We ran r²SCAN on PdNi₅S₈ (space group F4̄3m) and found that its unscreened plasma energy of free electrons is 2.87 eV, its lowest plasmon is 4.65 eV, its width of clear window above plasmon is 0.00 eV, its plasmonic quality −ε1/ε2 at 633 nm is 0.44, its sunlight absorbed by an opaque piece is 43 % and its daylight through a 10 nm film is 33 %. When Sn₆NiSc₂ (space group Cmmm) is calculated with r²SCAN, the unscreened plasma energy of free electrons is 4.39 eV, the least unscreened plasma energy over polarisations is 2.96 eV, the lowest plasmon is 14.37 eV, the plasmonic quality −ε1/ε2 at 633 nm is 0.17, the sunlight absorbed by an opaque piece is 37 % and the daylight through a 10 nm film is 17 %.